DFT results

crystal, space group, system, method, remark, result
Sc4CSeS2, "P-1, #2", "+2.4% equibiaxial strain in (001), other strain components zero", r²SCAN, -, avg. NN distance r_NN 2.483 Å; d_min(C–first shell) 2.321 Å; longest C–neighbour distance in the first coordination sphere 2.441 Å
CaPd6Bi, Cmmm, Cmmm order, SevenNet-l3i5 (machine-learned potential), -, arithmetic mean of the Voigt and Reuss shear moduli 37.58 GPa; Young's modulus (Voigt–Reuss–Hill average) 101.7 GPa; highest zone-center phonon frequency of the computed cell 202.8 cm⁻¹; energy relative to the P4/mmm ordering 9.972 meV per atom; polycrystalline Poisson's ratio ν (Hill average) 0.353; aggregate compressional wave velocity V_P 3.983 km s⁻¹
In2AlN3, "P3m1, #156", +1% [0001] uniaxial strain, PBEsol, -, strain energy 0.949 meV per atom; tension-positive uniaxial stress 2.445 GPa
C2H4S2, Pna21, -, HSE06+D3, -, longest C–neighbour distance in the first coordination sphere 1.714 Å
MnAl6Pb2, "P-62m, #189", -, MACE-MPA-0 (machine-learned potential), doubtful: it relaxed to a cell whose proportions differ from the given one's by over 8%, minimum optical phonon frequency ω_min at the Γ point (imaginary modes negative) 42.21 cm⁻¹
Al6N5As, "R3, #146", ε_biax = +0.5% in the (0001) plane, r²SCAN, -, electron band mass 0.26 mₑ
Hf5Te6Se2, "C2/m, #12", -, PBEsol, -, heat of formation -0.92 eV per atom
Ir8Ni, "I4/mmm, #139", -1.5% [100] uniaxial strain, r²SCAN, -, cell volume per atom 13.8 Å³ per atom
HfZrV6Ge4, "Amm2, #38", ε_biax = -2.4% in the (001) plane, HSE06, -, theoretical E_gap 0.00 eV
C2H9N4O4As, Cc, -, SevenNet-0+D3(BJ) (machine-learned potential), -, incompressibility 15 GPa
Nb2V2PdIn, "Cmm2, #35", -2.4% [010] uniaxial strain, r²SCAN, -, DOS within ~0.4 eV of E_F 0.756 states/eV per atom; strain energy 6.692 meV per atom; tension-positive uniaxial stress -5.171 GPa
MgZn5S6, "C222, #21", -, HSE06, -, theoretical E_gap 3.54 eV
CoFe4Ni3, "C2, #5", -, PET-OMat-S (machine-learned potential), -, minimum optical phonon frequency ω_min at the Γ point (imaginary modes negative) 109.2 cm⁻¹
n-decane (C10H22), -, at 1.5 GPa, HSE06+D3, -, theoretical E_gap 8.19 eV
Zr2TiS4Se2, "P3m1, #156", +1% [11-20] uniaxial strain, HSE06+D3, -, length of lattice vector a 3.622 Å; cell length c 18.13 Å; density 4.139 g/cc; avg. NN distance r_NN 2.537 Å; d_min(Se–first shell) 2.659 Å; longest Se–neighbour distance in the first coordination sphere 2.671 Å
ZnSnSSe, "P6_3mc, #186", "+1% equibiaxial strain in (0001), other strain components zero", rev-vdW-DF2, -, theoretical E_gap 0.80 eV
Au4CuGa, Cmmm, -, MACE-MPA-0 (machine-learned potential), without LO-TO splitting, highest optical phonon frequency at Γ 162 cm⁻¹
HfTi4S10, "P-3m1, #164", -, rev-vdW-DF2, -, DOS within ~0.4 eV of E_F 0.226 states/eV per atom
Sr2Si3, "Cmcm, #63", ε_biax = +1.2% in the (001) plane, r²SCAN, -, longest Si–neighbour distance in the first coordination sphere 2.420 Å; strain along the (001) plane normal -0.654 %
RhCu2Al4, "C2/m, #12", -, HSE06, -, DOS within ~0.2 eV of E_F 0.263 states/eV per atom
RuRhCo4, "C2/m, #12", -, AM05, doubtful: it includes the strain energy of another functional's geometry, heat of formation 0.50 eV per atom
Y4Co3Pt, P4/mmm, -, MACE-MPA-0 (machine-learned potential), without LO-TO splitting, highest optical phonon frequency at Γ 173 cm⁻¹
BaSrIn2P2, "P-3m1, #164", -, MS-PBEl, -, heat of formation -0.65 eV per atom
Mg7In, "P-6m2, #187", -, vdW-DF2, -, heat of formation -0.01 eV per atom
KCO2H, "Cmcm, #63", ε_biax = -2% in the (100) plane, HSE06, -, cell volume per atom 13.9 Å³ per atom
La8Ga6AlTl, "Fmm2, #42", -, PET-MAD-S 1.6 (machine-learned potential), -, cell volume per atom 28.5 Å³ per atom
ZnC2N2S2, "C2/c, #15", -, PET-OMAD-S (machine-learned potential), without LO-TO splitting, highest optical phonon frequency at Γ 2056 cm⁻¹
Li3Mg, I4/mmm, -, MACE-MPA-0 (machine-learned potential), -, heat of formation -0.03 eV per atom
Pb4SnS2Se3, R-3m, -2% biaxial strain in the (0001) plane, PBEsol, -, cell volume per atom 26.4 Å³ per atom
Co2Pt2Cu3, "C2/m, #12", "+1.5% equibiaxial strain in (001), other strain components zero", PBEsol+DMFT, -, largest paramagnetic-state d-shell local moment at long times 1.469 μB; largest instantaneous d-electron local moment 1.816 μB; quasiparticle mass enhancement 5.302
Cu4I3Cl, "P-43m, #215", ε_biax = -1% in the (001) plane, B3PW91, "doubtful: differences from other cells or methods may come from unequal k-meshes, smearings or other settings", theoretical E_gap 2.60 eV
zirconium triselenide, "P2_1/m, #11", ε_biax = +1% in the (001) plane, r2SCAN+D3(BJ), -, median of the optical transition energies 4.307 eV; strain energy 1.762 meV per atom; mean in-plane stress σ_∥ (positive = tensile) 1.218 GPa